rh-diindium trioxide; RPBE; elastic tensor component C$_{33}$ 178.3 GPa; elastic tensor component C$_{44}$ 51.65 GPa
In$_3$NPAs (P3m1); revPBE; elastic tensor component C$_{33}$ 116.3 GPa; elastic tensor component C$_{44}$ 23.81 GPa; Poisson's ratio (Voigt–Reuss–Hill average) 0.311; empirically predicted hardness H$_V$ 3.781 GPa; polycrystalline longitudinal elastic wave velocity v$_l$ 4.196 km/s; S-wave velocity of the polycrystalline material 2.199 km/s